Calculated properties

Calculations on an O atom (neighbours Zn at 1.97 Å (which has 3 O), Zn at 1.97 Å (4 O), Zn at 2.11 Å (4 O), In at 2.15 Å (5 O); 3.37 Å from the defect) at an O vacancy (charge +1; the missing O was bonded to 1 In and 3 Zn; nearest metals Zn at 1.7 Å, Zn at 2.3 Å, Zn at 2.4 Å, In at 2.6 Å and Zn at 3.3 Å) in In-Zn-O in the amorphous phase (In:Zn at. ratio 1:5) with LAK on r2SCAN geometries (remark: a learned potential made the glass; this form is never the stable one in HSE06) yield a net s spin on the atom (in its PAW sphere) of 0.006 electrons and a net p spin on the atom (in its PAW sphere) of 0.071 electrons. With LAK on r2SCAN geometries, we obtain for a Ga atom (neighbours O at 1.84, 1.84, 1.85 and 1.95 Å; H at 1.96 Å; nearest metal Zn at 2.84 Å; 1.96 Å from the defect) at an O vacancy holding one H (charge 0; as H on metal; the missing O was bonded to 1 Ga and 2 Zn; nearest metals Ga at 1.6 Å, Zn at 1.7 Å, Zn at 2.3 Å, Ga at 3.2 Å and Ga at 3.4 Å) in Ga-Zn-O in the amorphous phase (Ga:Zn at. ratio 1:1) (remark: a learned potential made the glass; this form is never the stable one in HSE06) a net s spin on the atom (in its PAW sphere) of -0.001 electrons, a net p spin on the atom (in its PAW sphere) of 0.001 electrons and a net d spin on the atom (in its PAW sphere) of 0.003 electrons. Calculations on an In atom (neighbours O at 2.13, 2.14, 2.19, 2.27, 2.30 and 2.34 Å; nearest metal Zn at 3.09 Å; 4.17 Å from the defect) at interstitial H (charge 0; as H on metal; nearest metals Zn at 1.6 Å, In at 2.0 Å, Zn at 2.5 Å, Zn at 2.7 Å and Ga at 3.0 Å) in InGaZnO4 in the amorphous state with HSE06 on r2SCAN geometries (remark: a learned potential made the glass; the structure isn't a minimum in HSE06; this form is never the stable one in HSE06) yield a net s spin on the atom (in its PAW sphere) of -0.001 electrons, a net p spin on the atom (in its PAW sphere) of -0.001 electrons and a net d spin on the atom (in its PAW sphere) of 0.000 electrons. Calculations on an In atom (neighbours O at 2.15, 2.15, 2.23, 2.24 and 2.32 Å; nearest metal Ga at 2.98 Å; 2.12 Å from the defect) with the most spin in its sphere at an O vacancy (charge +1; the missing O was bonded to 2 In and 2 Zn; nearest metals Zn at 1.7 Å, In at 2.1 Å, In at 2.2 Å, Zn at 2.9 Å and Zn at 3.4 Å) in In-Ga-Zn oxide (amorphous, 5:1:3 metal atomic ratio) with HSE06 on r2SCAN geometries (remark: a learned potential made the glass; the structure isn't a minimum in HSE06; it may ionize in a larger cell; this form is never the stable one in HSE06) yield a net s spin on the atom (in its PAW sphere) of 0.057 electrons, a net p spin on the atom (in its PAW sphere) of 0.038 electrons and a net d spin on the atom (in its PAW sphere) of 0.010 electrons. With r2SCAN, we obtain for a Zn atom (neighbours O at 1.87, 1.92, 2.16 and 2.20 Å; nearest metal Zn at 2.84 Å; 4.93 Å from the defect) at an O vacancy (charge +1; the missing O was bonded to 4 Zn; nearest metals Zn at 1.6 Å, Zn at 2.1 Å, Zn at 2.7 Å, Zn at 2.7 Å and Ga at 3.2 Å) in amorphous Ga-Zn oxide (Ga:Zn = 1:5) (remark: a learned potential made the glass; this form is never the stable one in HSE06) a net s spin on the atom (in its PAW sphere) of 0.002 electrons, a net p spin on the atom (in its PAW sphere) of 0.002 electrons and a net d spin on the atom (in its PAW sphere) of 0.002 electrons. With LAK on r2SCAN geometries, we obtain for an O atom (neighbours Ga at 1.93 Å (which has 4 O), Zn at 1.98 Å (4 O), Zn at 2.12 Å (5 O), Ga at 2.18 Å (5 O); H at 2.29 Å; 2.29 Å from the defect) at interstitial H (charge 0; as H on metal; nearest metals Zn at 1.7 Å, Ga at 1.9 Å, Ga at 2.7 Å, Zn at 2.9 Å and Ga at 2.9 Å) in Ga-Zn-O in the amorphous phase (Ga:Zn at. ratio 1:2) (remark: a learned potential made the glass; the structure isn't a minimum in HSE06; this form is never the stable one in HSE06) a net s spin on the atom (in its PAW sphere) of 0.006 electrons and a net p spin on the atom (in its PAW sphere) of 0.189 electrons. With LAK on r2SCAN geometries, we obtain for an O atom (neighbours Ga at 1.89 Å (which has 4 O), Zn at 1.95 Å (4 O), Zn at 1.99 Å (4 O); 2.45 Å from the defect) with the most spin in its sphere at interstitial H (charge 0; as H on metal; nearest metals Zn at 1.6 Å, Ga at 2.6 Å, Zn at 3.2 Å, Ga at 3.4 Å and In at 3.4 Å) in In-Ga-Zn oxide (amorphous, 1:2:1 metal atomic ratio) (remark: a learned potential made the glass; the structure isn't a minimum in HSE06; this form is never the stable one in HSE06) a net s spin on the atom (in its PAW sphere) of 0.009 electrons and a net p spin on the atom (in its PAW sphere) of 0.252 electrons. Calculations on an O atom (neighbours Ga at 1.90 Å (which has 3 O), Zn at 1.96 Å (3 O), Zn at 2.02 Å (4 O), In at 2.31 Å (6 O); 2.3 Å from the defect) at an O vacancy holding one H (charge 0; as H on metal; the missing O was bonded to 2 In, 1 Ga and 1 Zn; nearest metals In at 1.9 Å, Zn at 2.0 Å, Ga at 2.6 Å, In at 2.6 Å and Zn at 3.0 Å) in In-Ga-Zn oxide (amorphous, 1:3:6 metal atomic ratio) with HSE06 on r2SCAN geometries (remark: a learned potential made the glass; this form is never the stable one in HSE06) yield a net s spin on the atom (in its PAW sphere) of 0.007 electrons and a net p spin on the atom (in its PAW sphere) of 0.056 electrons. Calculations on an In atom (neighbours O at 2.07, 2.09, 2.18 and 2.26 Å; H at 2.33 Å; nearest metal Zn at 2.84 Å; 1.97 Å from the defect) at an O vacancy holding one H (charge 0; as H on metal; the missing O was bonded to 2 In and 1 Zn; nearest metals In at 2.0 Å, In at 2.0 Å, Zn at 3.0 Å, Zn at 3.3 Å and In at 3.7 Å) in In-Zn-O in the amorphous phase (In:Zn at. ratio 2:1) with r2SCAN (remark: a learned potential made the glass; it may ionize in a larger cell; this form is never the stable one in HSE06) yield a net s spin on the atom (in its PAW sphere) of 0.012 electrons, a net p spin on the atom (in its PAW sphere) of 0.011 electrons and a net d spin on the atom (in its PAW sphere) of 0.004 electrons. With LAK on r2SCAN geometries, we obtain for a Ga atom (neighbours O at 1.83, 1.85 and 1.90 Å; nearest metal Ga at 3.15 Å; 1.72 Å from the defect) at an O vacancy (charge +1; the missing O was bonded to 3 Ga; nearest metals Ga at 1.7 Å, Ga at 1.8 Å, Ga at 2.3 Å, Ga at 2.7 Å and Ga at 3.4 Å) in In-Ga-O in the amorphous phase (In:Ga at. ratio 1:5) (remark: a learned potential made the glass; the structure isn't a minimum in HSE06; this form is never the stable one in HSE06) a net s spin on the atom (in its PAW sphere) of 0.036 electrons, a net p spin on the atom (in its PAW sphere) of 0.050 electrons and a net d spin on the atom (in its PAW sphere) of 0.013 electrons. Calculations on an H atom (neighbours Zn at 1.76 Å (which has 4 O), Zn at 1.88 Å (5 O); nearest O at 2.26 and 2.57 Å) at interstitial H (charge 0; as H on metal; nearest metals Zn at 1.8 Å, Zn at 1.9 Å, Zn at 2.9 Å, Zn at 2.9 Å and Ga at 3.2 Å) in In-Ga-Zn oxide (amorphous, 1:1:4 metal atomic ratio) with r2SCAN (remark: a learned potential made the glass; this form is never the stable one in HSE06) yield a net s spin on the atom (in its PAW sphere) of 0.209 electrons. Calculations on an O atom (neighbours Ga at 1.86 Å (which has 4 O), Zn at 1.96 Å (4 O), In at 2.15 Å (3 O); 4.35 Å from the defect) at an O vacancy holding one H (charge 0; as H on metal; the missing O was bonded to 1 In, 1 Ga and 2 Zn; nearest metals Ga at 1.8 Å, Zn at 2.3 Å, In at 2.5 Å, Zn at 2.5 Å and Ga at 3.4 Å) in amorphous In-Ga-Zn oxide (In:Ga:Zn = 1:1:2) with r2SCAN (remark: a learned potential made the glass; this form is never the stable one in HSE06) yield a net s spin on the atom (in its PAW sphere) of 0.005 electrons and a net p spin on the atom (in its PAW sphere) of 0.060 electrons.